- reaction Co(iPr-amd)2* → Co(CH3CH(CH3)NC(CH3)NC(CH3)CH3)(iPr-amd)* + H* on Co/Si-terminated CoSi(100) precovered with 3.8 I per nm², 1.56 nm² cell, iPr-amd: N,N'-diisopropylacetamidinate: rev-vdW-DF2 (remark: this method missed its lab check on clean surfaces' barriers; the program warned about an electronic state; the search may have missed a lower arrangement of the layer; it binds differently on the clean surface) change in apparent activation energy relative to the clean surface, both measured from the gas phase 2.39 eV
- (0001) face of beta-Si3N4 carrying 6.0 NH2 sites and 6.0 NH sites per nm², band of the symmetric N-H stretch of weakly hydrogen-bonded NH2 bonded to Si (one mode per cell) at the reacting site after the step N-H* + N-HfCl3* → (N)2HfCl2* + HCl (earlier: HfCl4 binds at N-H and loses Cl as HCl), simulation cell of 1.5 nm²: r2SCAN+rVV10 (remark: such values missed their lab check in r2SCAN+rVV10; the product may have lower forms; rough for a hydrogen-bonded group) fundamental frequency in the Morse oscillator model 3393 cm⁻¹
- a-In–Ga–Zn–O with cation ratio In:Ga:Zn = 2:1:1, O atom (neighbours Ga at 1.82 Å (which has 4 O), In at 2.13 Å (5 O), Zn at 2.21 Å (5 O), In at 2.45 Å (6 O)), defect-free, melt-quenched sample 5, broadened by 1 eV, energy scale aligned to the experimental peak of ZnO: r2SCAN with a full core hole (remark: not checked against measurements; a learned potential made the glass) maximum cross-section σ_max of the 1st of 4 O K-edge absorption peaks 0.91 Mb, X-ray absorption cross-section σ at the 2nd of 4 O K-edge peaks 0.86 Mb, oxygen K-edge X-ray absorption cross section at peak 3 of 4 0.81 Mb, absolute height of the 4th of 4 oxygen K-edge XAS peaks 0.34 Mb
- c-SrTiO3:Sb (Pm-3m) with Sb_Ti on 6.25% of Ti sites, 1.0×10²¹ cm⁻³, periodic neutral impurities, r2SCAN lattice of the undoped host, spin-orbit coupling neglected: HSE06 on r2SCAN geometries (remark: not checked against measurements; forms that distort the whole host were lower) E_F − E_C (undoped host with the same number of electrons in jellium) 0.178 eV